First-principles data

Mo3Zn2N (space group P4132, #213), (001) facet, 5.0 Å thick layer by r2SCAN meta-GGA -> average distance from each atom to its closest neighbor 2.180 Å, geometric slab thickness excluding atomic radii 4.100 Å, shortest interatomic distance 1.991 Å